Calculated properties

Crystal  System  Theory  Remark  IR band intensity per simulation cell (electric field along the surface normal) [km/mol]
α-cristobalite SiO2(101) with 4.9 single silanols per nm²  band of the O-H stretch of weakly hydrogen-bonded OH bonded to Ru and Si (one mode per cell) at the reacting site after the step O-Ru(EtCp)* + N2H4 → O-Ru(NHNH2)* + EtCpH (earlier: Ru(EtCp)(dmpd) binds at O-H and loses dmpd as Hdmpd; dmpd = 2,4-dimethylpentadienyl), 1.6 nm² cell  rev-vdW-DF2  not checked against measurements; the product may have lower forms  1.0